Simulation summary

## Pt2Cu, (0001) film, thickness ≈ 13 Å
HSE12s results
N(E) within ~0.2 eV of E_F: 0.562 states/eV per atom

## TaSn3S2Se6 (P2/m), sheet, N = 2 layers
r2SCAN+D3(BJ)+SOC results
N(E) within ~0.2 eV of E_F: 0.150 states/eV per atom

## VP4 (vanadium tetraphosphide) (C2/m), (001) slab, 4.9 Å thick film
r2SCAN-L results
N(E) within ~0.2 eV of E_F: 0.821 states/eV per atom

## HgSnBi2 (Fm-3m), (110) slab, 13.5 Å thick film
GGA-PBEsol results
remark: doubtful
N(E) within ~0.2 eV of E_F: 0.491 states/eV per atom

## Y4PdZn2Al (R-3m)
HSEsol results
N(E) within ~0.2 eV of E_F: 0.499 states/eV per atom

## Y3C2, (11-20) film, approx. thickness 7 Å, Lu instead of the outermost Y
r²SCAN results
N(E) within ~0.2 eV of E_F: 0.361 states/eV per atom

## Ca2Mg3Au2Ga (Cm), (010) slab, 4.4 Å thick film
GGA-PBEsol results
remark: doubtful
N(E) within ~0.2 eV of E_F: 0.755 states/eV per atom

## TaWN2 (Cmc21), (110) slab, 8.1 Å thick film
r²SCAN results
N(E) within ~0.2 eV of E_F: 0.365 states/eV per atom